{"formula": "bare rutile SnO2(110)", "case": "band of the Sn-O stretch of O bonded to Hf and two Sn (mixed with the skeletal bend at Hf bonded to three Cl and three O; skeletal bend at Sn bonded to six O; one mode per cell) at the reacting site after the step HfCl4 → HfCl3* + Cl*, slab model with a cell area of 1.3 nm²", "xc": "DFT-PBEsol", "remark": "such values missed their lab check in r2SCAN+rVV10; the product may have lower forms; less sure, as it couples to atoms that were held", "harmonic vibrational frequency [1/cm]": 458}
{"formula": "OH-terminated α-cristobalite SiO2(101) with 4.9 single Si-OH groups per nm²", "case": "band of the C-H stretch of CH3 bonded to N (the higher in wavenumber of 2 such; 4 modes per cell) at the reacting site after the step O-SiMe3* + Sn(NMe2)4 → O-Sn(NMe2)3* + SiMe3(NMe2) (earlier: SiMe3(NMe2) binds at O-H and loses NMe2 as HNMe2), slab model with a cell area of 1.6 nm²", "xc": "rev-vdW-DF2", "remark": "such values missed their lab check in r2SCAN+rVV10; the product may have lower forms", "intensity-weighted mean harmonic frequency [1/cm]": 2920}
{"formula": "amorphous InGaZnO4 with a surface OH density of 6.9 nm⁻²", "case": "band of the Ga-O stretch of OH bonded to Ga (the higher in wavenumber of 2 such; one mode per cell) at the reacting site before the step O-ZrCl3* + H2O → O-ZrCl2(OH)* + HCl (earlier: ZrCl4 binds at O-H and loses Cl as HCl), slab model with a cell area of 1.2 nm²", "xc": "DFT-PBEsol", "remark": "such values missed their lab check in r2SCAN+rVV10; one small patch, and a learned potential made the glass; other bonds also changed, which the equation doesn't show", "harmonic vibrational frequency [1/cm]": 667}
{"formula": "OH-terminated α-Al2O3(0001) with 15.3 bridging OH nm⁻²", "case": "band of the Mo-F stretch of F bonded to Mo (one mode per cell) at the reacting site after the step O-H* + (O)2MoF4* → (O)3MoF3* + HF (earlier: MoF6 binds at O-H and loses F as HF, then the grafted group loses F as HF to another O-H), slab model with a cell area of 1.4 nm²", "xc": "DFT-PBEsol", "remark": "such values missed their lab check in r2SCAN+rVV10; the product may have lower forms; less sure, as it couples to atoms that were held", "harmonic vibrational frequency [1/cm]": 649}
{"formula": "adsorbate-free W(110)", "case": "band of the C-H stretch of CH3 bonded to Si and W (mixed with the antisymmetric C-H stretch of CH3 bonded to N; the higher in wavenumber of 2 such; 2 modes per cell) at the reacting site after the step SiMe3(NMe2) → SiMe3* + NMe2*, slab model with a cell area of 1.1 nm²", "xc": "DFT-PBEsol", "remark": "such values missed their lab check in r2SCAN+rVV10; the product may have lower forms", "intensity-weighted mean harmonic frequency [1/cm]": 2960}
{"formula": "Ru(0001), with a quarter layer of O in hcp hollows (2×2)", "case": "band of the bend of CH bonded to two C and Ru (mixed with the skeletal bend at CH bonded to two C and Ru; the 7th highest in wavenumber of 7 such; 10 modes per cell) at the reacting site after the step RuCp2 → Ru(C5H5)* + C5H5*, 1.0 nm² cell", "xc": "DFT-PBEsol", "remark": "such values missed their lab check in r2SCAN+rVV10; the product may have lower forms", "intensity-weighted mean harmonic frequency [1/cm]": 770}
{"formula": "bare Ir(111)", "case": "band of the rock of CH2 bonded to C and Ir (mixed with the skeletal bend at C bonded to three C and Ru; twist of CH2 bonded to C and Ir; one mode per cell) at the reacting site after the step Ru(EtCp)2 → C14H17Ru* + H* (Ru(EtCp)2 dissociates at a C-H bond of an ethyl's CH3), 1.0 nm² cell", "xc": "DFT-PBEsol", "remark": "such values missed their lab check in r2SCAN+rVV10; the product may have lower forms", "harmonic vibrational frequency [1/cm]": 737}
{"formula": "(10-10) surface of AlN with one OH group bonded to each outermost aluminum and one hydrogen atom to each outermost nitrogen", "case": "band of the Al-O stretch of OH bonded to Al (mixed with the motion of the slab's own bonds; one mode per cell) at the reacting site after the step O-H* + Hf(NMe2)4 → O-Hf(NMe2)3* + HNMe2, slab model with a cell area of 0.9 nm²", "xc": "DFT-PBEsol", "remark": "the product may have lower forms", "harmonic vibrational frequency [1/cm]": 756}
{"formula": "Ge(100)-(2×1) surface made up of H–Ge–Ge–OH dimers with all OH groups on one side of the row", "case": "band of the N-C stretch of CH2 bonded to C and N (mixed with the C-C stretch of CH3 bonded to C; rock of CH3 bonded to C; 2 modes per cell) at the reacting site after the step O-H* + Hf(NEtMe)4 → O-Hf(NEtMe)3* + HNEtMe, slab model with a cell area of 1.3 nm²", "xc": "DFT-PBEsol", "remark": "the product may have lower forms", "intensity-weighted mean harmonic frequency [1/cm]": 871}
{"formula": "adsorbate-free Mo(110)", "case": "band of the antisymmetric N-H stretch of NH2 bonded to two Mo (one mode per cell) at the reacting site before the step NH2* → NH* + H* (earlier: NH2 is adsorbed alone), slab model with a cell area of 1.1 nm²", "xc": "r2SCAN+rVV10", "remark": "such values missed their lab check in r2SCAN+rVV10", "harmonic vibrational frequency [1/cm]": 3491, "anharmonic vibrational frequency in the Morse approximation [1/cm]": 3323, "harmonic wavenumber with deuterium substituted for hydrogen [1/cm]": 2572}
{"formula": "wurtzite GaN", "case": "S_N–B_Ga complex, charge +1, Cs symmetry, local vibrational mode: the 3rd highest of 8", "xc": "PBEsol at r2SCAN's lattice", "remark": "may lie within the host's longitudinal optical band", "harmonic frequency [1/cm]": 733}
{"formula": "cubic GaAs", "case": "V_As–Si_As complex, charge 0, C1 symmetry, local vibrational mode: the highest of 3", "xc": "HSE06 at r2SCAN's lattice", "harmonic vibrational frequency (64-site supercell, single k-point) [1/cm]": 414}